Calculated properties

compound & space group & system & functional & N–C–N bond angle [°] \\
\hline
h-BN & P63/mmc & C on B's site next to a vacancy of N, at the measured lattice, charge +1, Cs symmetry, atom: the defect's C, with 2 N as neighbours & r2SCAN meta-GGA & 124 \\